Relaxed structures from a DFT study of randomly placed Rh atoms on Ni sites in NiSi (Pnma); 3.1 per 100 lattice sites, or 6% of the Ni sites

They can include metastable forms, forms that only their symmetry keeps from distorting, and reference structures, such as a clean host or a free molecule. Many lattices were held, and may come from another functional. Learned potentials proposed many of the starting structures, and made any amorphous part.

A periodic cell (90 Ni, 6 Rh and 96 Si atoms), relaxed in PBEsol with the lattice free:
192
Lattice="-0.0012 6.5628 -11.2775 -10.3582 -6.5593 -5.6377 -10.3577 6.5601 5.6361" pbc="T T T"
Ni -10.436 -0.824 -15.205
Si -12.017 0.832 -14.562
Si -13.885 2.461 -13.66
Si -8.711 2.478 -13.667
Ni -10.328 4.094 -13.054
Ni -10.357 0.823 -13.044
Ni -15.494 4.092 -13.047
Rh -5.136 4.105 -13.047
Rh -7.74 0.739 -12.38
Ni -12.914 4.1 -12.357
Ni -7.759 4.154 -12.375
Ni -12.908 0.836 -12.343
Si -16.463 5.738 -11.765
Si -11.318 -0.814 -11.724
Si -6.078 2.424 -11.722
Si -11.315 2.468 -11.734
Si -11.308 5.736 -11.746
Si -6.114 5.767 -11.692
Si -9.462 4.109 -10.86
Si -9.461 -2.453 -10.778
Si -14.579 0.824 -10.818
Si -9.479 0.806 -10.801
Si -14.592 4.096 -10.835
Si -4.209 4.101 -10.784
Ni -18.168 5.727 -10.278
Ni -12.991 -0.816 -10.196
Ni -12.989 2.47 -10.209
Rh -7.804 2.494 -10.169
Ni -12.994 5.737 -10.229
Ni -7.822 5.732 -10.227
Ni -2.627 5.751 -10.216
Ni -7.811 -0.831 -10.143
Ni -15.566 5.743 -9.557
Ni -10.407 -4.105 -9.507
Ni -10.43 -0.818 -9.498
Ni -15.566 2.455 -9.524
Ni -10.438 2.475 -9.502
Ni -5.185 2.45 -9.491
Ni -10.425 5.734 -9.541
Ni -5.204 5.751 -9.51
Si -17.158 4.112 -8.956
Si -17.172 7.371 -8.977
Si -6.816 7.382 -8.954
Si -12.02 -2.464 -8.903
Si -12.024 0.833 -8.901
Si -6.829 0.788 -8.859
Si -12.026 4.109 -8.909
Si -1.663 4.105 -8.912
Si -6.807 4.156 -8.863
Si -12.011 7.379 -8.935
Si -19.113 5.723 -8.131
Si -8.736 5.713 -8.055
Si -13.879 -0.813 -7.987
Si -8.721 -0.821 -7.995
Si -13.886 2.462 -7.998
Si -3.515 2.457 -7.983
Si -13.88 5.737 -8.023
Si -3.506 5.749 -8.004
Si -13.854 8.999 -8.046
Si -8.72 9.051 -8.045
Si -8.726 2.478 -7.933
Ni -10.324 -2.464 -7.393
Ni -15.497 0.829 -7.385
Ni -10.336 0.825 -7.386
Ni -5.117 0.806 -7.389
Ni -15.462 4.103 -7.398
Ni -10.344 4.114 -7.389
Ni -5.108 4.127 -7.382
Ni -15.454 7.363 -7.42
Ni -10.349 7.38 -7.405
Ni -5.107 7.38 -7.406
Ni -10.326 10.655 -7.408
Ni -12.909 -2.461 -6.699
Ni -7.732 -2.457 -6.693
Ni -12.916 0.827 -6.695
Ni -7.737 0.787 -6.697
Rh -18.092 4.147 -6.703
Ni -12.919 4.107 -6.699
Ni -2.539 4.103 -6.696
Ni -7.728 4.167 -6.7
Ni -12.9 7.379 -6.712
Rh -7.74 7.372 -6.707
Ni -12.877 10.657 -6.711
Ni -7.726 10.662 -6.717
Si -11.3 -4.101 -6.096
Si -11.312 -0.822 -6.102
Si -6.112 -0.819 -6.087
Si -16.461 2.459 -6.071
Si -11.317 2.469 -6.094
Si -6.087 2.47 -6.142
Si -11.317 5.747 -6.086
Si -11.308 9.021 -6.093
Si -6.088 9.03 -6.08
Si -11.306 12.301 -6.117
Si -16.396 5.743 -6.029
Si -6.074 5.739 -6.048
Si -9.425 -5.741 -5.194
Si -14.597 -2.456 -5.182
Si -9.433 -2.457 -5.193
Si -14.597 0.823 -5.174
Si -9.46 0.813 -5.194
Si -4.232 0.822 -5.193
Si -14.578 4.095 -5.164
Si -9.461 4.132 -5.197
Si -4.225 4.107 -5.171
Si -14.568 7.379 -5.173
Si -9.427 10.642 -5.204
Si -9.464 7.379 -5.15
Ni -12.994 -4.101 -4.586
Ni -7.819 -4.1 -4.608
Ni -12.993 -0.819 -4.574
Ni -7.828 -0.815 -4.593
Ni -12.985 2.456 -4.564
Rh -7.8 2.48 -4.566
Ni -2.636 2.456 -4.57
Ni -12.982 5.742 -4.554
Ni -12.988 9.014 -4.563
Ni -7.805 9.038 -4.562
Ni -18.164 2.444 -4.541
Ni -7.81 5.721 -4.536
Ni -10.403 -4.098 -3.897
Ni -15.579 -0.818 -3.879
Ni -10.418 -0.825 -3.891
Ni -5.212 -0.792 -3.912
Ni -15.568 2.463 -3.87
Ni -10.428 2.468 -3.871
Ni -5.193 2.457 -3.881
Ni -15.552 5.74 -3.857
Ni -10.416 5.742 -3.862
Ni -5.202 5.755 -3.862
Ni -10.411 9.028 -3.881
Si -12.02 -2.466 -3.285
Si -6.87 -2.458 -3.321
Si -17.187 0.819 -3.269
Si -12.011 0.817 -3.273
Si -1.65 0.822 -3.274
Si -17.188 4.095 -3.258
Si -12.012 4.099 -3.261
Si -12.01 7.386 -3.257
Si -6.831 7.386 -3.27
Si -6.823 0.784 -3.246
Si -6.807 4.137 -3.222
Si -13.884 -0.822 -2.369
Si -8.725 -0.807 -2.392
Si -3.488 -0.802 -2.393
Si -19.064 2.459 -2.358
Si -13.879 2.465 -2.357
Si -3.527 2.459 -2.359
Si -8.71 5.741 -2.359
Si -8.707 9.002 -2.389
Si -8.722 2.462 -2.315
Si -13.865 5.737 -2.348
Ni -15.491 0.822 -1.769
Ni -10.325 0.814 -1.754
Ni -5.13 0.814 -1.751
Ni -15.491 4.104 -1.757
Ni -10.352 10.66 -1.758
Ni -10.315 4.107 -1.747
Ni -5.126 4.107 -1.739
Ni -10.311 7.391 -1.748
Ni -18.087 0.813 -1.072
Ni -12.902 0.819 -1.074
Ni -7.737 0.795 -1.054
Ni -2.543 0.826 -1.067
Ni -12.899 4.101 -1.057
Ni -12.891 7.379 -1.054
Ni -7.721 7.369 -1.054
Ni -7.725 4.12 -1.038
Si -16.473 2.46 -0.472
Si -11.292 2.46 -0.463
Si -6.122 2.457 -0.473
Si -11.285 5.747 -0.454
Si -6.109 5.747 -0.443
Si -11.302 9.019 -0.444
Si -14.589 0.818 0.43
Si -4.234 0.819 0.45
Si -9.424 0.809 0.459
Si -14.595 4.104 0.454
Si -9.424 4.111 0.456
Si -9.414 7.392 0.456
Ni -12.98 2.46 1.042
Ni -7.808 2.465 1.042
Ni -12.973 5.743 1.053
Ni -7.807 5.743 1.068
Ni -15.575 2.435 1.707
Ni -10.399 2.461 1.733
Ni -5.22 2.465 1.739
Ni -10.391 5.751 1.752
Si -11.998 4.098 2.342
Si -6.832 4.095 2.358
Si -8.709 5.737 3.27
Ni -10.315 7.381 3.876

A periodic cell (90 Ni, 6 Rh and 96 Si atoms), relaxed in PBEsol with the lattice free:
192
Lattice="-0.0015 -0.0003 -11.1782 -10.2867 -10.0063 -0.0016 -10.2849 10.0044 -0.0011" pbc="T T T"
Si -14.53 -5.862 -10.728
Si -9.35 -5.841 -10.668
Si -14.56 -2.509 -10.74
Si -9.338 -2.5 -10.713
Si -4.221 -2.503 -10.708
Si -9.347 0.84 -10.714
Si -4.231 0.827 -10.71
Si -14.515 0.862 -10.709
Si -14.498 4.175 -10.706
Si -9.363 4.168 -10.712
Si -9.371 7.5 -10.695
Si -19.694 0.832 -10.645
Ni -7.762 -7.46 -10.087
Rh -12.897 -4.163 -10.117
Ni -7.756 -4.166 -10.115
Ni -18.044 -0.869 -10.094
Rh -12.885 -0.839 -10.118
Ni -7.757 -0.832 -10.127
Ni -2.632 -0.835 -10.125
Ni -12.89 2.519 -10.129
Ni -7.759 2.503 -10.129
Ni -2.644 2.481 -10.111
Ni -12.906 5.828 -10.128
Ni -7.768 5.819 -10.133
Ni -10.349 -7.503 -9.399
Ni -15.506 -4.191 -9.422
Ni -10.294 -4.157 -9.411
Ni -5.186 -4.164 -9.434
Ni -15.496 -0.832 -9.42
Ni -10.286 -0.829 -9.433
Ni -5.194 -0.838 -9.437
Ni -15.464 2.519 -9.419
Ni -10.318 2.502 -9.437
Ni -5.199 2.495 -9.433
Ni -10.342 5.831 -9.438
Ni -10.347 9.152 -9.42
Si -17.075 -2.526 -8.855
Si -17.078 0.842 -8.874
Si -6.79 0.833 -8.854
Si -11.925 4.169 -8.853
Si -11.95 7.497 -8.861
Si -11.929 -5.873 -8.821
Si -6.784 -5.821 -8.836
Si -11.894 -2.497 -8.769
Si -6.789 -2.499 -8.849
Si -1.665 0.821 -8.845
Si -11.909 0.874 -8.826
Si -6.792 4.162 -8.849
Si -8.641 -7.493 -7.909
Si -13.793 -4.185 -7.869
Si -8.63 -4.164 -7.895
Si -18.927 -0.851 -7.902
Si -13.795 -0.836 -7.857
Si -8.627 -0.828 -7.908
Si -3.51 -0.837 -7.914
Si -13.766 2.512 -7.922
Si -8.634 2.503 -7.913
Si -3.513 2.499 -7.906
Si -13.783 5.836 -7.918
Si -8.651 5.821 -7.933
Ni -10.254 -9.183 -7.35
Ni -15.372 0.861 -7.36
Ni -10.263 7.493 -7.35
Ni -10.239 -5.842 -7.322
Ni -15.375 -2.535 -7.348
Ni -10.208 -2.492 -7.308
Ni -5.099 -2.5 -7.331
Ni -10.223 0.845 -7.323
Ni -5.106 0.832 -7.33
Ni -15.373 4.177 -7.337
Ni -10.241 4.168 -7.333
Ni -5.107 4.159 -7.32
Ni -17.955 0.859 -6.683
Ni -7.68 7.447 -6.679
Ni -12.816 -5.856 -6.623
Ni -7.666 -5.829 -6.635
Ni -12.796 -2.51 -6.61
Ni -7.655 -2.495 -6.634
Ni -7.665 0.837 -6.64
Ni -2.546 0.827 -6.644
Ni -12.791 0.858 -6.637
Ni -12.807 4.171 -6.645
Ni -7.675 4.171 -6.643
Ni -12.825 7.499 -6.65
Si -11.22 -7.522 -6.071
Si -11.205 -4.172 -6.064
Si -6.06 -4.167 -6.064
Si -16.335 -0.84 -6.149
Si -11.2 -0.822 -6.062
Si -6.066 -0.833 -6.059
Si -0.947 -0.838 -6.079
Si -16.345 2.506 -6.078
Si -11.197 2.51 -6.053
Si -6.078 2.499 -6.06
Si -11.223 5.832 -6.066
Si -6.073 5.83 -6.052
Si -19.672 0.841 -5.161
Si -14.48 0.883 -5.158
Si -9.407 7.47 -5.159
Si -14.512 -5.848 -5.115
Si -9.365 -5.831 -5.118
Si -14.495 -2.547 -5.144
Si -9.346 -2.49 -5.118
Si -4.213 -2.501 -5.119
Si -9.351 0.838 -5.116
Si -4.228 0.824 -5.121
Si -14.498 4.174 -5.132
Si -9.361 4.171 -5.121
Ni -7.757 -7.483 -4.576
Ni -12.905 -4.171 -4.555
Rh -18.081 -0.857 -4.574
Ni -2.638 2.478 -4.558
Ni -7.743 -4.171 -4.548
Ni -12.858 -0.827 -4.544
Ni -7.751 -0.833 -4.538
Ni -2.619 -0.835 -4.54
Ni -12.889 2.516 -4.547
Ni -7.76 2.506 -4.536
Ni -12.904 5.832 -4.539
Ni -7.774 5.828 -4.541
Ni -10.347 -7.532 -3.891
Ni -5.178 -4.17 -3.854
Ni -10.322 -4.142 -3.877
Rh -15.423 -0.829 -3.86
Ni -15.467 2.522 -3.86
Ni -10.38 9.165 -3.858
Ni -15.481 -4.19 -3.843
Ni -10.324 -0.826 -3.848
Ni -5.188 -0.837 -3.847
Ni -10.321 2.508 -3.845
Ni -5.202 2.494 -3.85
Ni -10.344 5.828 -3.846
Si -11.976 -5.849 -3.318
Si -6.776 -5.835 -3.274
Si -11.925 -2.508 -3.272
Si -6.775 -2.503 -3.276
Si -11.919 0.849 -3.269
Si -6.789 0.833 -3.269
Si -1.655 0.833 -3.264
Si -17.074 0.874 -3.273
Si -11.931 4.169 -3.262
Si -6.797 4.169 -3.265
Si -11.937 7.5 -3.266
Si -17.093 -2.551 -3.221
Si -8.625 -7.491 -2.396
Si -8.606 -4.157 -2.353
Si -13.782 -4.173 -2.335
Si -18.972 -0.869 -2.32
Si -13.736 -0.822 -2.282
Si -8.627 -0.827 -2.333
Si -3.502 -0.837 -2.327
Si -13.782 2.516 -2.343
Si -8.636 2.507 -2.326
Si -3.512 2.479 -2.343
Si -13.785 5.835 -2.326
Si -8.657 5.834 -2.324
Rh -10.251 -5.852 -1.752
Ni -10.204 -2.49 -1.771
Ni -10.22 0.846 -1.754
Ni -5.105 4.162 -1.752
Ni -10.284 -9.167 -1.732
Ni -15.395 -2.543 -1.727
Ni -5.098 -2.501 -1.742
Ni -5.107 0.827 -1.745
Ni -15.357 0.877 -1.717
Ni -15.382 4.176 -1.743
Ni -10.244 4.167 -1.741
Ni -10.261 7.496 -1.731
Ni -12.852 -5.874 -1.089
Ni -12.801 -2.512 -1.102
Ni -7.653 -2.502 -1.06
Ni -7.662 0.838 -1.058
Ni -12.804 0.884 -1.071
Ni -12.811 4.17 -1.056
Ni -7.678 4.169 -1.056
Ni -12.822 7.5 -1.052
Ni -7.639 -5.832 -1.045
Ni -17.978 -2.522 -1.031
Rh -17.976 0.842 -1.026
Ni -2.539 0.827 -1.05
Si -6.07 -4.165 -0.465
Si -11.169 -4.12 -0.475
Si -16.343 -0.853 -0.471
Si -11.167 -0.83 -0.514
Si -6.071 -0.836 -0.47
Si -0.94 -0.838 -0.462
Si -11.201 2.501 -0.469
Si -6.075 2.498 -0.475
Si -11.219 5.831 -0.468
Si -6.082 5.815 -0.465
Si -11.24 -7.534 -0.418
Si -16.331 2.537 -0.43

A periodic cell (90 Ni, 6 Rh and 96 Si atoms), relaxed in PBEsol with the lattice free:
192
Lattice="5.1832 -0.0009 -11.227 10.3634 6.5731 5.6124 5.1836 -13.1486 -0.0007" pbc="T T T"
Si 6.119 -2.471 -10.776
Ni 7.709 -7.375 -10.172
Ni 7.724 -4.115 -10.181
Ni 7.728 -0.834 -10.175
Ni 10.329 -10.721 -9.491
Ni 10.329 -7.345 -9.487
Ni 10.316 -4.114 -9.482
Ni 5.167 -0.824 -9.474
Si 8.671 -9.035 -8.933
Si 13.9 -9.041 -8.898
Si 8.695 -5.746 -8.87
Si 8.702 -2.478 -8.878
Si 8.715 0.808 -8.878
Si 12.049 -10.707 -8
Si 6.832 -7.386 -7.966
Si 12.06 -7.369 -7.98
Si 6.826 -4.114 -7.989
Si 12.024 -4.1 -7.991
Si 6.844 -0.829 -7.959
Si 12.022 -0.833 -7.971
Ni 15.587 -9.051 -7.377
Rh 10.388 -9.029 -7.368
Ni 10.404 -5.736 -7.376
Ni 15.594 -5.733 -7.389
Ni 5.22 -2.474 -7.366
Ni 10.416 -2.487 -7.381
Ni 5.23 0.816 -7.36
Ni 10.419 0.814 -7.367
Ni 13.017 -9.072 -6.703
Ni 7.786 -9.03 -6.67
Ni 7.8 -5.734 -6.676
Ni 13.001 -5.705 -6.706
Ni 7.809 -2.506 -6.703
Ni 13.001 -2.472 -6.676
Ni 7.821 0.837 -6.698
Ni 12.998 0.798 -6.655
Ni 13.001 4.089 -6.683
Si 14.637 -7.391 -6.128
Si 9.428 -4.104 -6.066
Si 14.616 -4.104 -6.07
Si 4.232 -0.827 -6.084
Si 9.466 -0.838 -6.112
Si 14.611 -0.835 -6.058
Si 9.428 2.455 -6.069
Si 14.606 2.462 -6.082
Si 14.651 5.758 -6.108
Si 9.418 -10.713 -6.032
Si 9.411 -7.343 -6.045
Si 6.116 -5.74 -5.17
Si 11.277 -5.724 -5.189
Si 16.447 -5.733 -5.192
Si 6.084 -2.492 -5.184
Si 11.307 -2.475 -5.17
Si 16.481 -2.463 -5.159
Si 6.093 0.833 -5.176
Si 11.3 0.812 -5.154
Si 16.467 0.821 -5.164
Si 11.274 4.088 -5.179
Si 11.293 -9.059 -5.127
Si 6.122 -9.026 -5.14
Ni 7.73 -10.684 -4.554
Ni 7.737 -7.37 -4.554
Rh 12.928 -7.381 -4.553
Rh 18.105 -7.387 -4.554
Ni 7.727 -4.107 -4.559
Ni 12.919 -4.102 -4.557
Ni 18.074 -4.126 -4.562
Ni 2.554 -0.83 -4.556
Rh 7.74 -0.835 -4.559
Ni 12.911 -0.834 -4.557
Ni 7.731 2.448 -4.55
Ni 12.915 2.452 -4.564
Ni 5.141 -7.352 -3.887
Ni 15.505 -7.393 -3.851
Ni 5.136 -4.119 -3.862
Ni 10.333 -4.1 -3.859
Ni 15.501 -4.1 -3.863
Ni 5.111 -0.835 -3.862
Ni 10.349 -0.841 -3.86
Ni 15.498 -0.824 -3.862
Ni 10.329 2.456 -3.861
Ni 15.495 2.462 -3.876
Ni 10.327 -10.696 -3.839
Ni 10.304 -7.37 -3.841
Si 8.72 -9.032 -3.279
Si 3.523 -2.478 -3.261
Si 13.895 -2.465 -3.253
Si 3.525 0.812 -3.263
Si 13.887 0.814 -3.268
Si 13.905 -9.077 -3.226
Si 8.715 -5.73 -3.25
Si 13.909 -5.709 -3.215
Si 19.075 -5.716 -3.211
Si 8.721 -2.507 -3.215
Si 8.723 0.842 -3.221
Si 13.892 4.069 -3.232
Si 6.877 -10.693 -2.37
Si 6.867 -7.367 -2.367
Si 6.839 -4.105 -2.353
Si 1.662 -0.829 -2.356
Si 12.03 -0.835 -2.352
Si 12.028 2.457 -2.355
Si 12.004 -7.382 -2.303
Si 17.191 -7.395 -2.303
Si 12.033 -4.107 -2.349
Si 17.197 -4.111 -2.348
Si 6.811 -0.839 -2.319
Si 6.845 2.458 -2.328
Ni 10.397 -9.044 -1.75
Ni 5.228 -5.741 -1.754
Ni 5.215 0.817 -1.751
Ni 10.432 0.804 -1.752
Ni 15.582 0.821 -1.759
Rh 5.215 -9.034 -1.744
Ni 10.411 -5.73 -1.738
Ni 15.596 -5.741 -1.729
Ni 5.215 -2.487 -1.746
Ni 10.423 -2.478 -1.74
Ni 15.596 -2.461 -1.748
Ni 10.424 4.103 -1.739
Ni 7.839 -9.032 -1.054
Ni 12.998 -9.018 -1.065
Ni 7.821 -5.736 -1.052
Ni 2.633 -2.475 -1.058
Ni 13.008 -2.465 -1.051
Ni 2.636 0.812 -1.062
Ni 7.813 0.78 -1.066
Ni 13.005 0.812 -1.062
Ni 13.002 -5.736 -1.034
Ni 18.174 -5.744 -1.032
Ni 7.809 -2.473 -1.038
Ni 12.994 4.089 -1.041
Si 9.426 -10.686 -0.466
Si 9.433 -7.387 -0.463
Si 14.613 -7.398 -0.457
Si 4.242 -4.119 -0.451
Si 4.238 -0.834 -0.463
Si 9.431 -0.831 -0.457
Si 14.62 -0.82 -0.451
Si 9.472 2.451 -0.485
Si 14.603 2.453 -0.452
Si 4.237 -7.35 -0.416
Si 9.433 -4.103 -0.442
Si 14.623 -4.099 -0.441
Si 6.131 -12.332 0.445
Si 11.272 -9.024 0.444
Si 6.124 -5.74 0.445
Si 6.081 0.795 0.435
Si 11.302 0.813 0.45
Si 6.139 -9.032 0.508
Si 16.483 -5.756 0.463
Si 11.297 -5.747 0.464
Si 6.106 -2.473 0.454
Si 11.304 -2.463 0.45
Si 11.302 4.104 0.467
Ni 7.746 -10.695 1.042
Ni 7.744 -7.38 1.047
Ni 7.729 -4.096 1.049
Ni 12.907 -4.114 1.045
Ni 12.91 -0.809 1.046
Ni 12.915 -7.389 1.054
Ni 7.727 -0.835 1.054
Rh 7.741 2.453 1.06
Ni 12.906 2.453 1.056
Ni 10.326 -7.386 1.749
Ni 15.51 -7.396 1.748
Ni 15.511 -4.13 1.729
Ni 5.135 -0.838 1.748
Ni 10.326 -0.828 1.747
Ni 10.322 -4.096 1.75
Ni 5.117 2.456 1.755
Ni 10.344 2.454 1.76
Si 8.711 -5.736 2.338
Si 13.892 -5.747 2.346
Si 13.859 -2.462 2.305
Si 8.712 -2.463 2.351
Si 8.719 0.771 2.388
Si 13.882 0.821 2.36
Si 8.718 4.143 2.383
Si 12.022 -4.098 3.247
Si 12.022 -7.398 3.263
Si 12.02 -0.819 3.256
Si 6.825 2.455 3.299
Si 12.021 2.456 3.262
Ni 15.606 -5.747 3.845
Ni 10.411 -2.462 3.861
Ni 10.408 0.807 3.872
Ni 10.423 4.102 3.86
Ni 12.995 -5.723 4.521
Ni 12.973 -2.461 4.558
Ni 12.989 0.82 4.558
Si 14.603 -4.151 5.192
